Al4ZrSiO10 [Amm2] was studied in B1WC, where its computed band gap equals 6.17 eV.
Within DFT-PBEsol, the (11-20) surface plane of InGa$_2$BAs$_4$ [R3m] (5.9 Å thin film) (remark: doubtful: the gap is so narrow that the bands may be crossed or inverted) is found to have a computed band gap of 0.14 eV.
Within hybrid DFT (HSE06), the (10-10) surface plane of PdNiGe [P-62m] (10.8 Å thin film) is found to have a computed band gap of 0.00 eV.
A (11-20) film of Mn2ZnC (about 8 Å thick (on the ordered crystal's own axes)) was studied in hybrid DFT (HSE06), where its computed band gap equals 0.00 eV.
Within HSEsol+SOC, Ag$_8$SbAsP [C2] is found to have a computed band gap of 0.00 eV.
Within hybrid DFT (HSE06), Na4In4AsP3 [P1] is found to have a computed band gap of 0.94 eV.
Within hybrid DFT (HSE06), the (11-20) surface plane of ordered In$_{0.8}$Ga$_{0.2}$As$_{0.6}$Sb$_{0.4}$ [R3m] (6.6 Å thin film) is found to have a computed band gap of 0.85 eV.
Ba$_2$LaAg$_6$ [P6/mmm] was studied in HSE12s, where its computed band gap equals 0.00 eV.